DFT results

1. Al2TeSe4 (space group I4/m): r2SCAN+rVV10 and r2SCAN average longitudinal optical (LO) phonon energy 27 meV
2. ordered YAgSe$_{0.5}$S$_{1.5}$ (space group Cm): r2SCAN meta-GGA average longitudinal optical (LO) phonon energy 34 meV
3. YInS$_{2}$ (space group R3m): r2SCAN+rVV10 and r2SCAN average longitudinal optical (LO) phonon energy 25 meV
4. NaTmS$_{2}$ (space group R-3m): r2SCAN meta-GGA average longitudinal optical (LO) phonon energy 38 meV